Simulation summary

Q: What does HSE06 (partly with r2SCAN force constants) + T-matrix give for Sb$_{Al}$ in corundum (Al$_{2}$O$_{3}$) (net charge +2 e) (remark: not checked against measurements; the defect's scattering is probably a little low; a weak resonance can come from the cell's size)?
A: The resonant phonon-scattering frequency is 4.8 THz.

Q: What does PBEsol (partly with r2SCAN force constants) + T-matrix give for interstitial N in cubic BAs in F-43m (charge +1) (remark: not checked against measurements; from a small supercell, whose images affect the defect strongly; rough, as an atom is too loosely held to be harmonic; rough, as its distortion may be an artifact of one k-point)?
A: The resonant phonon-scattering frequency is 3.0 THz.

Q: What does HSE06 (partly with r2SCAN force constants) + T-matrix give for Zn$_{i}$ in diamond cubic Si in Fd$\bar{3}$m (charge state +1, 1 unpaired electron) (remark: not checked against measurements; leaves out scattering by the defect's spin or reorientation)?
A: The resonant phonon-scattering frequency is 2.6 THz.

Q: What does r2SCAN + T-matrix give for Ir$_{C}$ in zinc-blende SiC (net charge +1 e) (remark: not checked against measurements; the defect's scattering is probably a little low; a weak resonance can come from the cell's size)?
A: The resonant phonon-scattering frequency is 2.9 THz.

Task: estimate the r2SCAN + T-matrix result for Sn$_{P}$ in 3C-GaP (net charge -1 e) (remark: not checked against measurements; the defect's scattering is probably a little low; a weak resonance can come from the cell's size).
Answer: resonant phonon-scattering frequency 2.1 THz

Task: estimate the r2SCAN + T-matrix result for B$_{i}$ in zinc-blende AlAs in F$\bar{4}$3m (net charge +1 e) (remark: not checked against measurements; the defect's scattering is probably a little low; a weak resonance can come from the cell's size).
Answer: resonant phonon-scattering frequency 1.8 THz

Q: What does r2SCAN + T-matrix give for Li on C's site in C in Fd-3m (neutral, 3 unpaired electrons) (remark: not checked against measurements; leaves out scattering by the defect's spin or reorientation; rough, as an atom is too loosely held to be harmonic)?
A: The resonant phonon-scattering frequency is 3.0 THz.

Q: What does r2SCAN + T-matrix give for P$_{N}$ in beta-Si$_{3}$N$_{4}$ in P6$_{3}$/m (6h N site, charge +1, 1 unpaired electron) (remark: not checked against measurements; the defect's scattering is probably a little low; a weak resonance can come from the cell's size; leaves out scattering by the defect's spin or reorientation; this method makes the pure crystal's conductivity far too high)?
A: The resonant phonon-scattering frequency is 2.8 THz.

Q: What does r2SCAN + T-matrix give for K on Ga's site in zinc-blende GaAs in F-43m (charge -2, K relaxed off the site) (remark: not checked against measurements; the defect's scattering is probably a little low; a weak resonance can come from the cell's size; rough, as an atom is too loosely held to be harmonic)?
A: The resonant phonon-scattering frequency is 1.2 THz.

Q: What does PBEsol (partly with r2SCAN force constants) + T-matrix give for Na$_{Al}$ in zinc-blende AlP (net charge -2 e) (remark: not checked against measurements; the defect's scattering is probably a little low; a weak resonance can come from the cell's size)?
A: The resonant phonon-scattering frequency is 2.1 THz.

Task: estimate the PBEsol (partly with r2SCAN force constants) + T-matrix result for N$_{i}$ in B1 MgO (net charge -1 e) (remark: not checked against measurements; the defect's scattering is probably a little low; a weak resonance can come from the cell's size; rough, as an atom is too loosely held to be harmonic).
Answer: resonant phonon-scattering frequency 1.7 THz

Q: What does PBEsol (partly with r2SCAN force constants) + T-matrix give for O$_{i}$ in zinc-blende Ge$_{0.5}$Si$_{0.5}$ (ordered model, charge q = 0) (remark: not checked against measurements; from a small supercell, whose images affect the defect strongly; the real, disordered material conducts heat much less well; rough, as an atom is too loosely held to be harmonic)?
A: The resonant phonon-scattering frequency is 0.85 THz.